Calculated properties

Task: estimate the HSE06-D3(BJ)//r2SCAN+rVV10 result for the reaction O-AlMe2* + O → O-AlMe(CH2)* + OH (hydrogen abstraction by a radical; following O-H* + AlMe3 → O-AlMe2* + CH4; the grafted Al is bonded to one O and one OH of the surface) on α-cristobalite SiO₂(101) terminated by 4.9 non-geminal single silanol groups per nm² (lateral cell area of 1.63 nm²) (remark: not checked against measurements).
Answer: activation barrier (from the adsorbed state) 0.05 eV, transition-state energy (relative to the separated reactants) -0.23 eV, reverse barrier (from the adsorbed products) 0.24 eV and overall barrier (largest rise from any state to a later one, desorption included) 0.33 eV